{"formula": "monoclinic ordered SnS1.5Se0.5", "sg": "Cm", "case": "Cm order with 42% unlike pairs", "xc": "PBE+D3(BJ)", "density [g/cm³]": 4.900, "mean distance to the nearest neighbour [Å]": 2.607, "lattice constant a [Å]": 24.31, "lattice constant b [Å]": 3.714, "lattice constant c [Å]": 6.419, "β of the conventional cell [°]": 105.2}
{"formula": "SnPb3Te4", "sg": "Pm-3m", "xc": "PBEsol", "density [g/cm³]": 7.959, "mean distance to the nearest neighbour [Å]": 3.195, "lattice constant a [Å]": 6.390, "mean distance from the Te site to its 6 nearest neighbours [Å]": 3.195}